Simulation summary

- GdScTe2 (space group R-3m): DFT (PBE) net magnetic moment μ 1.68 μB/atom